BeZnSiGeAs4 (space group No. 5) by PET-MAD-S 1.6 (machine-learned potential) -> aggregate shear-wave velocity VS 3.174 km/s, Debye temperature from elastic constants 380.7 K
W5Ta2Mo2 (space group No. 71) by EAM (force field) -> aggregate shear-wave velocity VS 2.717 km/s, Debye temperature from elastic constants 356.7 K
LaY5AsP5 (space group No. 1) by PET-MAD-S 1.6 (machine-learned potential) -> aggregate shear-wave velocity VS 3.467 km/s, Debye temperature from elastic constants 395.4 K
La5Lu3Si8O28 (space group No. 1) by SevenNet-0 (machine-learned potential) -> aggregate shear-wave velocity VS 2.849 km/s, Debye temperature from elastic constants 403.1 K
Mg4HfZr3Rh4Ga4 (space group No. 215) by PET-OMat-S (machine-learned potential) -> aggregate shear-wave velocity VS 2.377 km/s, Debye temperature from elastic constants 307.4 K
Ca2Nb4IrPt3 (space group No. 38) by PET-OMAD-S (machine-learned potential) (remark: doubtful: it relaxed to a cell whose proportions differ from the given one's by over 8%) -> aggregate shear-wave velocity VS 1.940 km/s, Debye temperature from elastic constants 237.4 K
Sr4AlGaTe8 (space group No. 6) by PET-OMAD-S (machine-learned potential) -> aggregate shear-wave velocity VS 1.646 km/s, Debye temperature from elastic constants 171.4 K
Ag2FeSnSe2S2 (space group Pc) by PET-OMat-S (machine-learned potential) (remark: not the ground state) -> aggregate shear-wave velocity VS 1.664 km/s, Debye temperature from elastic constants 191.2 K
Ba4Pd2TeS (space group No. 74) by PET-OMAD-S+D3(BJ) (machine-learned potential) -> aggregate shear-wave velocity VS 1.847 km/s, Debye temperature from elastic constants 190.2 K
Ba2SrAu2Zn2As4 (space group No. 12) by PET-MAD-S 1.6+D3(BJ) (machine-learned potential) -> aggregate shear-wave velocity VS 2.102 km/s, Debye temperature from elastic constants 238.0 K
Fe5Si (space group No. 164) by DFT-PBEsol -> aggregate shear-wave velocity VS 3.536 km/s, Debye temperature from elastic constants 534.5 K
LaPrMo4Si4C2 (space group No. 139) by PET-OMat-S (machine-learned potential) -> aggregate shear-wave velocity VS 3.713 km/s, Debye temperature from elastic constants 484.1 K
Ti4AlCNO (space group Imm2) by MACE-MPA-0 (machine-learned potential) -> aggregate shear-wave velocity VS 4.248 km/s, Debye temperature from elastic constants 621.0 K
Y5Ga2Ge2 (space group Cm) by MACE-MPA-0 (machine-learned potential) -> aggregate shear-wave velocity VS 2.794 km/s, Debye temperature from elastic constants 317.7 K
Ti3NbAl6Pt6 (space group Pmm2) by DFT-r2SCAN -> aggregate shear-wave velocity VS 2.694 km/s, Debye temperature from elastic constants 360.8 K
Sr4Al2Ge2AsP (space group No. 6) by MACE-MPA-0 (machine-learned potential) -> aggregate shear-wave velocity VS 2.140 km/s, Debye temperature from elastic constants 230.0 K